langasite-type STGS
functional: harmonic phonons in HSE06 (as a correction to r2SCAN's)
mean phonon wavenumber at the HSE06 level: 397 cm-1
ZPE (HSE06): 73.8 meV per atom
lowest phonon frequency at cell-doubling wavevectors (HSE06, negative if imaginary): 54 cm-1
highest phonon wavenumber from the HSE06 hybrid functional: 1046 cm-1
1D u_rms (O, 0 K, HSE06): 0.0586 Å
⟨F⟩_O (HSE06): 274 N/m

NdGa3(BO3)4 [R32]
functional: harmonic phonons in HSE06 (as a correction to r2SCAN's)
mean phonon wavenumber at the HSE06 level: 541 cm-1
ZPE (HSE06): 100.6 meV per atom
lowest phonon frequency at cell-doubling wavevectors (HSE06, negative if imaginary): 49 cm-1
highest phonon wavenumber from the HSE06 hybrid functional: 1462 cm-1
1D u_rms (O, 0 K, HSE06): 0.0547 Å
⟨F⟩_O (HSE06): 358 N/m

ordered InAs0.5P0.5 [#115]
functional: harmonic phonons in HSE06 (as a correction to r2SCAN's)
mean phonon wavenumber at the HSE06 level: 177 cm-1
ZPE (HSE06): 32.9 meV per atom
HSE06 frequency of the softest primitive-cell-doubling mode (negative values denote imaginary frequencies): 48.5 cm-1
highest phonon wavenumber from the HSE06 hybrid functional: 328 cm-1

Gd2S3-type Sc2O3 [Pnma]
functional: harmonic phonons in HSE06 (as a correction to r2SCAN's)
mean phonon wavenumber at the HSE06 level: 369 cm-1
ZPE (HSE06): 68.6 meV per atom
lowest phonon frequency at cell-doubling wavevectors (HSE06, negative if imaginary): 51 cm-1
highest phonon wavenumber from the HSE06 hybrid functional: 730 cm-1
1D u_rms (O, 0 K, HSE06): 0.0547 Å
⟨F⟩_O (HSE06): 194 N/m

ordered CaHg0.5Zn0.5S2 [#121]
functional: harmonic phonons in HSE06 (as a correction to r2SCAN's)
mean phonon wavenumber at the HSE06 level: 182 cm-1
ZPE (HSE06): 33.8 meV per atom
lowest phonon frequency at cell-doubling wavevectors (HSE06, negative if imaginary): 25 cm-1
highest phonon wavenumber from the HSE06 hybrid functional: 352 cm-1
1D u_rms (Zn, 0 K, HSE06): 0.0509 Å

Mn4Ta2O9 [P-3c1]
functional: harmonic phonons in HSE06 (as a correction to r2SCAN's, with PBEsol+U's Born charges)
mean phonon wavenumber at the HSE06 level: 332 cm-1
ZPE (HSE06): 61.8 meV per atom
lowest phonon frequency at cell-doubling wavevectors (HSE06, negative if imaginary): 30 cm-1
highest phonon wavenumber from the HSE06 hybrid functional: 799 cm-1
1D u_rms (O, 0 K, HSE06): 0.0555 Å
⟨F⟩_O (HSE06): 206 N/m

Sr6ScAl(BO3)6 [R-3]
functional: harmonic phonons in HSE06 (as a correction to r2SCAN's)
mean phonon wavenumber at the HSE06 level: 490 cm-1
ZPE (HSE06): 91.2 meV per atom
lowest phonon frequency at cell-doubling wavevectors (HSE06, negative if imaginary): 70 cm-1
highest phonon wavenumber from the HSE06 hybrid functional: 1396 cm-1
1D u_rms (Sr, 0 K, HSE06): 0.0402 Å
⟨F⟩_Sr (HSE06): 115.8 N/m

Cu2ZnSiTe2Se2 [#5]
functional: harmonic phonons in HSE06 (as a correction to r2SCAN's)
mean phonon wavenumber at the HSE06 level: 158 cm-1
ZPE (HSE06): 29.4 meV per atom
lowest phonon frequency at cell-doubling wavevectors (HSE06, negative if imaginary): 45 cm-1
highest phonon wavenumber from the HSE06 hybrid functional: 408 cm-1
1D u_rms (Te, 0 K, HSE06): 0.0385 Å
⟨F⟩_Te (HSE06): 137 N/m

calcite-type gallium borate
functional: harmonic phonons in HSE06 (as a correction to r2SCAN's)
mean phonon wavenumber at the HSE06 level: 565 cm-1
ZPE (HSE06): 105.1 meV per atom
lowest phonon frequency at cell-doubling wavevectors (HSE06, negative if imaginary): 143 cm-1
highest phonon wavenumber from the HSE06 hybrid functional: 1439 cm-1
1D u_rms (O, 0 K, HSE06): 0.0497 Å
⟨F⟩_O (HSE06): 373 N/m